AuBiOTe [#67]
functional: DFT-PBEsol
remark: without LO-TO splitting
highest phonon wavenumber at q = 0 (without LO–TO splitting): 369 cm^-1

Zr3S2Se4 [#146], +1% uniaxial strain along [0001]
functional: GFN1-xTB (tight binding)
remark: doubtful: it relaxed to a cell whose proportions differ from the given one's by over 8%; without LO-TO splitting
highest phonon wavenumber at q = 0 (without LO–TO splitting): 259 cm^-1

Hg4Ag3 [#139]
functional: PET-OMat-S (machine-learned potential)
remark: without LO-TO splitting
highest phonon wavenumber at q = 0 (without LO–TO splitting): 125 cm^-1

K2ThBr6 [P-31m], +2% uniaxial strain along [11-20], other dimensions held
functional: HSE06+D3(BJ)
remark: without LO-TO splitting
highest phonon wavenumber at q = 0 (without LO–TO splitting): 180 cm^-1